rev-vdW-DF2 gives the surface reaction MoCl_ad → Mo_ad + Cl_ad on I/Mo(110) (I precoverage 6.2 atoms nm⁻²) (in-plane cell area 1.12 nm²) (remark: the barrier may be too high, as the path starts above the reactants' lowest state) a Mo-Cl distance in the transition state (breaking bond) of 3.08 Å, a magnitude of the transition state's imaginary frequency (rigid slab) of 27 cm-1, a net Bader charge on the adsorbate in the transition state of -0.22 e and a zero-point correction to the forward barrier of 0.00 eV.